First-principles data

Q: What does DFT-r2SCAN give for rhombohedral Mg-Zr-Co compound MgZr3Co4 [R-3m, rhombohedral]?
A: The shear elastic modulus is 72.9 GPa, the Young modulus is 184 GPa, the lateral contraction ratio ν is 0.26, the calculated density is 7.06 g/cm3, the bulk modulus is 128 GPa and the universal anisotropy index A^U is 0.01.

Task: estimate the DFT-r2SCAN result for hexagonal molybdenum chromium phosphide MoCrP2 [P6_3/mmc, hexagonal].
Answer: electron occupation of the 4d subshell per molybdenum atom 5.4, normalized first moment of the occupied Mo 4d projected density of states about EF -3.49 eV, electron occupation of the 3d subshell per chromium atom 5.1, normalized first moment of the occupied Cr 3d projected density of states about EF -2.60 eV, electron occupation of the 3p subshell per phosphorus atom 3.6 and normalized first moment of the occupied P 3p projected density of states about EF -4.55 eV

Task: estimate the DFT-r2SCAN result for cubic Ca-Mg-Ag-In compound CaMgAgIn [F-43m, cubic].
Answer: electron occupation of the 4d subshell per silver atom 9.9, normalized first moment of the occupied Ag 4d projected density of states about EF -4.82 eV, electron occupation of the 5s subshell per indium atom 1.6, normalized first moment of the occupied In 5s projected density of states about EF -5.43 eV, electron occupation of the 5p subshell per indium atom 3.4 and normalized first moment of the occupied In 5p projected density of states about EF -1.75 eV

Task: estimate the DFT-r2SCAN result for tetragonal Na-Au-Ga compound NaAuGa3 [I4mm, tetragonal].
Answer: Drude plasma frequency 6.55 eV, root-mean-square Fermi velocity 9.42 ×10⁵ m/s, λ × ρ0 11.3 ×10⁻¹⁶ Ω m², smallest principal plasma frequency 6.46 eV, largest principal value of ωp 6.74 eV and resistivity scaling figure of merit ρλ for the best axis 11.2 ×10⁻¹⁶ Ω m²